| Compound | Space group | Case | Theory | Remark | Thermopower S with 1e+18 carriers/cm³ at 900 K [μV/K] | Thermopower S with 1e+19 carriers/cm³ at 900 K [μV/K] | Thermopower S with 1e+20 carriers/cm³ at 900 K [μV/K] | Thermopower S with 1e+21 carriers/cm³ at 900 K [μV/K] |
|---|---|---|---|---|---|---|---|---|
| BaNiC2 | Amm2 | holes | r2SCAN+SOC | The undoped crystal's own electrons and holes change the coefficient by 10 μV/K or more up to 10¹⁸ per cm³ at 300 K, up to 10²⁰ at 600 K and up to 10²⁰ at 900 K, and the second set's often at heavier doping and lower temperature too. Those values, of which some even have their sign reversed, hang on the gap, and on giving electrons and holes the same relaxation time. r2SCAN usually makes a gap too narrow. HSE06 gives these bands a gap of 0.77 eV | -77 | -52 | 148 | 181 |
| Ag2SiO3 | P212121 | holes | HSE06+SOC | - | 769 | 571 | 374 | 187 |
| ZrCaN2 | R-3m | holes | HSE06+SOC | - | 631 | 434 | 246 | 115 |
| brownmillerite-type In2Sr2O5 | - | holes | r2SCAN+SOC | - | 632 | 433 | 235 | 57 |
| BiLa2O5 | P21/c | mobile electrons | r2SCAN+SOC | The undoped crystal's own electrons and holes change the coefficient by 10 μV/K or more up to 10²⁰ per cm³ at 300 K, up to 10²⁰ at 600 K and up to 10²¹ at 900 K, and the second set's often at heavier doping and lower temperature too. Those values hang on the gap, and on giving electrons and holes the same relaxation time. r2SCAN usually makes a gap too narrow. HSE06 gives these bands a gap of 0.11 eV | -2 | -4 | -18 | -67 |
| In2Ag2Te3Se | C2 | holes | HSE06+SOC | - | 536 | 421 | 235 | 93 |
| CaCO3-IIIb | P-1 | mobile electrons | HSE06+SOC | - | -781 | -582 | -384 | -190 |
| RhPdAgO4 | Imma | mobile electrons | r2SCAN+SOC | The undoped crystal's own electrons and holes change the coefficient by 10 μV/K or more up to 10¹⁸ per cm³ at 300 K, up to 10¹⁹ at 600 K and up to 10²⁰ at 900 K, and the second set's often at heavier doping and lower temperature too. Those values hang on the gap, and on giving electrons and holes the same relaxation time. r2SCAN usually makes a gap too narrow. HSE06 gives these bands a gap of 1.21 eV | -138 | -146 | -198 | -153 |